First-principles data

Within r²SCAN, the point defect Pd(Sn)⁰ in Pd2AuSn (P4/mmm, No. 123) (supercell size: 32 atoms) is found to have a mean outward shift of the defect site's first shell of neighbours of -0.012 Å and a largest shift of a host atom of 0.080 Å.
Within r²SCAN, the point defect Nb(Mo)⁰ (next to 6 As) in NbMo3As6 (Cm, No. 8) (supercell size: 30 atoms) is found to have a mean outward shift of the defect site's first shell of neighbours of 0.035 Å and a largest shift of a host atom of 0.064 Å.
A neutral Sn vacancy (site 2 of 3) in MgLa2Sn8 (P4/mmm) (33-atom cell) was studied in r²SCAN (remark: doubtful: the cells may differ in a second way, such as a distortion that only some of them made, so their differences needn't come from the stated change), where its mean outward shift of the defect site's first shell of neighbours equals 0.022 Å and its largest shift of a host atom equals 0.507 Å.
Within r²SCAN, a neutral Rb-on-Na antisite in RbNaCuP (P21/m) (32-atom cell) is found to have a mean outward shift of the defect site's first shell of neighbours of 0.053 Å and a largest shift of a host atom of 0.263 Å.
Within r²SCAN, the point defect Pd(Fe)⁰ (next to 2 Fe and 10 Pd) in Fe3Pd5 (Cmmm, No. 65) (supercell size: 32 atoms) is found to have a mean outward shift of the defect site's first shell of neighbours of 0.028 Å and a largest shift of a host atom of 0.079 Å.
Within GGA-PBEsol, the point defect Pd(In)⁰ in CrPd6In (P4/mmm, No. 123) (supercell size: 32 atoms) is found to have a mean outward shift of the defect site's first shell of neighbours of -0.018 Å and a largest shift of a host atom of 0.025 Å.
Within r²SCAN, a neutral Al-on-Ti antisite in TiAl2 (Pmmn) (24-atom cell) is found to have a mean outward shift of the defect site's first shell of neighbours of 0.010 Å and a largest shift of a host atom of 0.058 Å.
Within r²SCAN, the point defect V(Rh)⁰ (site 1 of 4) in Nb2Rh9Zn (P4/mmm, No. 123) (supercell size: 48 atoms) is found to have a mean outward shift of the defect site's first shell of neighbours of -0.013 Å and a largest shift of a host atom of 0.024 Å.
A neutral In vacancy in Zr2PtPdCu2In2 (P-4m2) (32-atom cell) was studied in r²SCAN, where its mean outward shift of the defect site's first shell of neighbours equals -0.652 Å and its largest shift of a host atom equals 1.291 Å.
A neutral C-on-Sn antisite in SnSi5C6 (Pmm2) (72-atom cell) was studied in r²SCAN, where its mean outward shift of the defect site's first shell of neighbours equals -0.388 Å and its largest shift of a host atom equals 0.408 Å.
Within r²SCAN, a neutral Sb vacancy in Pd2AuSnSb (P3m1) (30-atom cell) is found to have a mean outward shift of the defect site's first shell of neighbours of 0.011 Å and a largest shift of a host atom of 0.408 Å.
The point defect V(Al)⁰ (site 2 of 3) in InGaAl3N5 (Imm2, No. 44) (supercell size: 50 atoms) was studied in HSE, where its mean outward shift of the defect site's first shell of neighbours equals 0.255 Å and its largest shift of a host atom equals 0.265 Å.
Within r²SCAN, the point defect V(Zn)⁰ (site 1 of 2) in MgAgZn2 (I-4m2, No. 119) (supercell size: 32 atoms) is found to have a mean outward shift of the defect site's first shell of neighbours of -0.021 Å and a largest shift of a host atom of 0.034 Å.
The point defect V(Sc)⁰ (next to 4 Pt and 4 Ru) in Sc3Ru2Pt (P-3m1, No. 164) (supercell size: 36 atoms) was studied in r²SCAN, where its mean outward shift of the defect site's first shell of neighbours equals 0.003 Å and its largest shift of a host atom equals 0.093 Å.
The point defect Ga(Al)⁰ in Ga3AlNP3 (P3m1, No. 156) (supercell size: 32 atoms) was studied in r²SCAN, where its mean outward shift of the defect site's first shell of neighbours equals 0.000 Å and its largest shift of a host atom equals 0.004 Å.
The point defect V(Ta)⁰ (next to 4 Pd, 6 Ta and 4 W) in Ta5W4Pd (P4/mmm, No. 123) (supercell size: 40 atoms) was studied in r²SCAN (remark: doubtful: the result may have an error that comes from the set-up or the analysis), where its mean outward shift of the defect site's first shell of neighbours equals -0.044 Å.
Within r²SCAN+D3(BJ), the point defect V(Se)⁰ (next to 3 Sn) in SnZnSe2 (P63mc, No. 186) (supercell size: 32 atoms) is found to have a mean outward shift of the defect site's first shell of neighbours of 0.453 Å and a largest shift of a host atom of 0.477 Å.
A neutral Na vacancy in FrNaH2 (P4/nmm) (32-atom cell) was studied in r²SCAN (remark: doubtful: the cell's symmetry or starting geometry may have kept it from a lower structure), where its mean outward shift of the defect site's first shell of neighbours equals 0.313 Å and its largest shift of a host atom equals 0.400 Å.
Within r²SCAN, the point defect V(Rh)⁰ (4-fold site) in SrRh6SbAs3 (P-6m2, No. 187) (supercell size: 33 atoms) is found to have a mean outward shift of the defect site's first shell of neighbours of -0.029 Å and a largest shift of a host atom of 0.125 Å.
Within r²SCAN, the point defect Ni(Ga)⁰ (11-fold site) in MgNi6Ga8 (R-3, No. 148) (supercell size: 30 atoms) is found to have a mean outward shift of the defect site's first shell of neighbours of -0.056 Å and a largest shift of a host atom of 0.173 Å.
The point defect V(Ba)⁰ in Ba4Pd3 (I-43d, No. 220) (supercell size: 28 atoms) was studied in r²SCAN, where its mean outward shift of the defect site's first shell of neighbours equals 0.373 Å and its largest shift of a host atom equals 0.601 Å.
The point defect V(C)⁰ (next to 3 Si) in Sn2Si4C3Ge3 (P1, No. 1) (supercell size: 24 atoms) was studied in r²SCAN, where its mean outward shift of the defect site's first shell of neighbours equals -0.379 Å and its largest shift of a host atom equals 1.643 Å.
The point defect v(P)⁰ in LaVNiP2 (I-4m2, No. 119) (supercell size: 25 atoms) was studied in GGA-PBEsol, where its mean outward shift of the defect site's first shell of neighbours equals -0.103 Å and its largest shift of a host atom equals 0.336 Å.
Within r²SCAN, a neutral Cu vacancy (site 2 of 4) in AgCu8In3 (P3m1) (36-atom cell) is found to have a mean outward shift of the defect site's first shell of neighbours of -0.059 Å and a largest shift of a host atom of 0.071 Å.